Simulation summary

barium iridium palladium oxide (BaIrPdO6) [P312]
functional: MACE-MPA-0 (machine-learned potential)
remark: without LO-TO splitting
highest Γ-point phonon frequency: 607 cm^-1